Within optB88-vdW//rev-vdW-DF2, Al(CH3)F2 on Mo(321) (remark: the same calculation in rev-vdW-DF2 missed its lab check on binding energies) is found to have a harmonic free energy of adsorption at 10 Pa (200 °C) of -1.09 eV, a harmonic free energy of adsorption at 10 Pa (300 °C) of -0.82 eV and a harmonic free energy of adsorption at 10 Pa (400 °C) of -0.56 eV.
Within HSE06 on r²SCAN+rVV10 geometries, brookite TiO2 with 2 Nd for Ti and 1 O vacancy in 16 formula units (lowest arrangement found, stress-free, space group P1) (remark: not checked against measurements; the brookite cell is partly reconstructed; the brookite cell's phonons weren't tested; 4f levels left out) is found to have a calculated band gap of 4.18 eV.